Calculated properties

Crystal; Symmetry; Case; Theory; Remark; Result
4H-SiC; -; oxygen replacing carbon, 4H, hexagonal carbon site, +2 charge state, electron-phonon scattering neglected, isotropic average; HSE06 (partly with r2SCAN force constants) + T-matrix and Boltzmann transport; "the same calculation in r2SCAN missed its lab check on dopants that give free carriers; the defect's scattering is probably a little low"; "lattice thermal conductivity κL (300 K, 1e17 defects/cm³) 471 W m⁻¹ K⁻¹; phonon heat conductivity for 1 × 10¹⁸ defects per cubic centimetre at room temperature 462 W m⁻¹ K⁻¹; phononic thermal conductivity at room temperature with 1 × 10¹⁹ defects per cubic centimetre 407 W m⁻¹ K⁻¹; kph (300 K, defect conc. 1e20 cm⁻³) 260 W m⁻¹ K⁻¹; κ_lat(300 K) at a defect concentration of 1×10²¹ cm⁻³ 119 W m⁻¹ K⁻¹"
zinc-blende InP; F-43m; S on P's site, charge +1, no free-carrier scattering, 1e20 defects/cm³; r2SCAN + T-matrix and Boltzmann transport; this method missed its lab check on dopants that give free carriers; lattice thermal conductivity κL at room temperature in the mass-only approximation for defect scattering 64.2 W m⁻¹ K⁻¹